First-principles data

According to DFT (r2SCAN), LiNbO3-type ZnSnO₃ in R3c, No. 161 has a formation enthalpy of -1.74 eV/atom. According to DFT (r2SCAN), the (110) facet of LiRhTiO₄ in Imma, No. 74 (remark: may be polar) has a surface energy γ of 1.31 J/m2.